First-principles data

Within PBEsol, VAl3B4 (R-3m) is found to have a rise of pressure for each kelvin at fixed volume and 300 K by PBEsol of 5.28 MPa/K. ZrCu2Si2 (I4/mmm) was studied in r2SCAN, where its volume equals 14.2 Å³/atom. K2Mn2AsP (P4mm) was studied in r2SCAN, averaged at 300 K, where its mean hole mass equals 0.78 mₑ. Cs2TeO3 (P-3m1) was studied in r2SCAN, where its volume equals 26.8 Å³/atom.